First-principles data

Q: What does AM05 give for triclinic BaAg2SiS3Se (space group P1)?
A: The formation energy is -0.84 eV per atom.

Task: estimate the PET-OMat-S (machine-learned potential) result for Sr2PtZn (space group R3m).
Answer: formation energy -0.61 eV per atom

Task: estimate the PET-OMat-S+D3(BJ) (machine-learned potential) result for monoclinic In3Ga3Sb5P (space group Cm).
Answer: formation energy -0.05 eV per atom

Q: What does rev-vdW-DF2 give for monoclinic SnGeSTe (space group Pm)?
A: The formation energy is -0.29 eV per atom.